the reaction Al(CH3CH(CH2)CH3)(hfac)* → Al(CH3CH(CH2)CH3)* + hfac* on Al-terminated θ-CuAl2(001) (hfac: hexafluoroacetylacetonate) was studied in harmonic transition-state theory on rev-vdW-DF2 (remark: this method missed its lab check on barriers; the surface itself rearranges; the barrier may be too low, as DFT didn't follow the whole path), where its log10 of the reverse rate constant in s⁻¹ at 300 °C, per site at unit coverages equals 5.6.

Within rev-vdW-DF2, the band of the C-C stretch of CH bonded to two C (mixed with the bend of CH bonded to two C; skeletal bend at CH bonded to two C; the 3rd highest in wavenumber of 3 such; one mode per cell) at the reacting site after the step OH* + aniline → NHPh* + H2O on (-111) facet of monoclinic HfO2 hydroxylated to 2.3 terminal and 2.3 bridging OH sites per nm² (1.3 nm² surface cell) (remark: the product may have lower forms) is found to have an average interatomic distance in the bonds that stretch of 1.397 Å.

Within r2SCAN+rVV10, wurtzite Al0.67Sc0.33N co-doped with Hf on 2.08% of cation sites and C on 2.08% of anion sites (stress-free, Al31Sc16HfCN47 SQS supercell, one configuration, monodomain) (remark: not checked against measurements) is found to have a piezoelectric tensor component e33 of 2.76 C/m2, a piezoelectric tensor component e31 of -0.76 C/m2, a piezoelectric tensor component e15 of -0.21 C/m2 and an e31,eff of a substrate-clamped thin film of -2.64 C/m2.

Within r2SCAN + T-matrix and Boltzmann transport, Bi on C's site in 4H-SiC in P63mc (4H polytype, hexagonal (h) C site, charge +1, no free-carrier scattering, averaged over directions) (remark: this method missed its lab check on dopants that give free carriers; the defect's scattering is probably a little low) is found to have a critical defect concentration for a 10% drop in κ_L at 300 K of 1.4e+18 per cm³ and a critical defect concentration for a 50% drop in κ_L at 300 K of 2.8e+19 per cm³.

wurtzite AlN co-doped with Hf on 2.08% of cation sites and C on 2.08% of anion sites (fully relaxed, single Al47HfCN47 SQS) was studied in r2SCAN+rVV10, where its mean Z*_⊥(C), perpendicular to c equals -2.39 e and its mean Born effective charge of carbon parallel to the c axis equals -3.26 e.

Within r2SCAN+rVV10, Lu-substituted Ga0.75Sc0.25N in the layered hexagonal phase, kept flat, with Lu at 12.5% cation-site occupancy (fully relaxed, single Ga30Sc12Lu6N48 SQS) is found to have a crystal volume per cation-sublattice site of 24.19 Å³ and a c/a of 1.319.

Within ωB97M-V//ωB97X-D3(BJ), the gas-phase dissociative electron attachment e⁻ + HfCl(NMe2) → HfCl⁻ + NMe2 (remark: not checked against measurements; the spin-orbit correction may lower a closed shell slightly too much) is found to have a 0 K thermochemical limit for the reaction of 3.71 eV.

Within r2SCAN+rVV10, the etch reaction AlF3(s) + HBr(g) → AlF2Br(g) + HF(g) of bulk AlF3 in R-3c is found to have an overall reaction energy, normalised to the number of atoms removed of 3.65 eV.

Within DFT (PBEsol), Ir at a substitutional site (Ir(Au)) in fcc Au (remark: this method missed its lab check) is found to have a relaxation volume of -3.2 Å³, a dE_f/dε for biaxial strain in the (111) plane, tension positive of 21 meV/% and a strain derivative of the defect formation energy under uniaxial tension along [100] of 3 meV/%.

Within r2SCAN+rVV10, the etch step (*Si)3SiH + NH3(g) → (*Si)2SiH(NH2) + *SiH (NH3 breaking the Si-Si back bond) on Si(111), with one H on each top Si atom (1.15 nm² cell) is found to have a r(Si-N) at the TS, bond formed of 1.81 Å, a r(Si-H) at the TS, bond formed of 1.73 Å, a nitrogen-hydrogen distance in the transition-state geometry, for the bond that breaks of 1.31 Å, a Si-Si interatomic distance at the saddle point, a bond the reaction breaks of 3.37 Å and a lower bound on the imaginary frequency of the transition state of 990 cm⁻¹.

Within HSE06 hybrid DFT, diffusion of Ga-site B via Ga vacancies in β-Ga2O3 in C2/m (path: the lowest for long-range travel along one line, charge -3) (remark: a rival form or path lies close; not checked against measurements) is found to have a lowest principal value of the elastic dipole difference, saddle point minus orientation-averaged ground state (positive = expansive) of -6.9 eV, a middle principal value of the elastic dipole difference between the transition state and the orientational average of the ground state, positive for expansion of 0.9 eV and a highest principal value of the activation elastic dipole tensor (saddle point minus orientation-averaged ground state, positive for expansion) of 2.2 eV.

Within scalar-relativistic LDA, the isolated neutral Na–P diatomic system (ΔE = E_pair − ΣE_atom, lowest electronic state identified) (remark: not checked against measurements) is found to have an interaction energy at a separation of 0.8 Å of 94.91 eV, an interaction energy at a separation of 0.9 Å of 59.31 eV, an interaction energy at a separation of 1 Å of 38.59 eV, an interaction energy at a separation of 1.1 Å of 26.02 eV, an interaction energy at a separation of 1.2 Å of 18.05 eV and an interaction energy at a separation of 1.3 Å of 12.79 eV.

Within scalar-relativistic CCSD(T), the isolated neutral Ti–Zr diatomic system (ΔE = E_pair − ΣE_atom, lowest electronic state identified) (remark: not checked against measurements) is found to have an interaction energy at a separation of 0.8 Å of 309.4 eV, an interaction energy at a separation of 0.9 Å of 186.7 eV, an interaction energy at a separation of 1 Å of 117.1 eV, an interaction energy at a separation of 1.1 Å of 72.98 eV, an interaction energy at a separation of 1.2 Å of 45.08 eV and an interaction energy at a separation of 1.3 Å of 27.22 eV.

Within RPBE//rev-vdW-DF2, the reaction Ru(C6H6)(chd)(g) + Al(CH3)3(g) + 3/14 H2(g) → RuAl(s) + chd(g) + 8/7 C6H6(g) + 15/7 CH4(g) (chd: 1,3-cyclohexadiene) (remark: this method missed its lab check, putting depositions too far uphill) is found to have an E_elec(products) − E_elec(reactants) of -3.44 eV, a ΔG_rxn (200 °C, each gas at 1 bar) of -4.45 eV, a ΔG_rxn (300 °C, each gas at 1 bar) of -4.66 eV and a ΔG_rxn (400 °C, each gas at 1 bar) of -4.87 eV.

Bis(cyclopentadienyl)ruthenium adsorbed on a full inhibitor layer of bis(dimethylamino)dimethylsilane (bound by SiMe2(NMe2)2 + H* → SiC4H12N* + C2H7N; 0.7 per nm²) on methylated amorphous SiO2 with 2.8 Si-CH3/nm² and 1.4 OH/nm² (model of SiOCH) (A = 1.45 nm², P = 10 Pa) was studied in transition-state theory on rev-vdW-DF2//r2SCAN+rVV10 (remark: not checked against measurements; one patch of a glass that a learned potential made; the slab may have a lower form; with estimated vibrations), where its log10 θ_eq of the intact molecule at 250 °C, neglecting reactions equals -7.7.

a periodic stack of TiO2 and SiO2 (110) layers sharing one rutile lattice (1 and 1 cation planes in turn, stress-free, space group Pmm2, the ideal rutile cell's axes a ≤ b) was studied in DFT-LDA (remark: not checked against measurements; the cell is polar, so this may be a frozen ferroelectric's response; undoped rutile TiO2 comes out much too soft), where its polarization estimated from nominal ionic charges equals 7.5 μC/cm2.